At the hybrid DFT (HSE06) level, the (100) TiNi<sub>4</sub>Cu<sub>3</sub> surface (#139) (3.6 Å thick film) shows a workfunction of 4.57 eV. At the HISS level, the (001) OsGa<sub>2</sub> surface (#70) (8.7 Å thick film) (remark: doubtful: the k-mesh, or the interpolation on it, may be too coarse) shows a workfunction of 4.50 eV. At the hybrid DFT (HSE06) level, the (100) surface of NbMoO4 (I-4m2) (6.0 Å film) shows a workfunction of 4.07 eV. At the DFT (PBEsol) level, a thin film exposing the (100) face of Mg<sub>2</sub>ScSn<sub>3</sub> (approximately 9 Å in thickness, {110}-oriented in the parent tetragonal frame, cadmium in place of the outermost magnesium) shows a workfunction of 4.15 eV. At the hybrid DFT (HSE06) level, a thin film exposing the (110) face of NbVMn<sub>2</sub> (approximately 10 Å thick, with Fe on the outermost Mn sites) shows a workfunction of 4.61 eV. According to DFT (PBEsol), the (11-20) surface of MoRu4Co (P-6m2) (5.4 Å film) has a workfunction of 4.53 eV. At the r2SCAN-L level, Br substituting for Se (Br<sub>Se</sub>) (next to 1 Nb and 2 Se) in a sheet of NbSe<sub>5</sub> (1 out of 30) shows a workfunction of 4.25 eV. According to DFT (PBEsol), the (001) surface of CrBr2 (P42/mnm) (3.7 Å film) has a workfunction of 4.82 eV. At the hybrid DFT (HSE06) level, a thin film exposing the (100) face of Sc<sub>2</sub>Co<sub>2</sub>Zn (film thickness ~10 Å, plane indexed on the ordered lattice, Fe replacing the outermost Co atoms) (remark: doubtful) shows a workfunction of 3.76 eV. At the HSE12s level, the (100) TaWMo<sub>2</sub> surface (#71) (11.1 Å thick film) shows a workfunction of 4.02 eV. According to DFT-LDA, the (110) YSc<sub>4</sub> surface (#139) (9.3 Å thick film) has a workfunction of 3.01 eV. At the optB88-vdW level, a thin film exposing the (110) face of TiMo<sub>2</sub> (approximately 11 Å thick, with Al on the outermost Ti sites) shows a workfunction of 4.55 eV.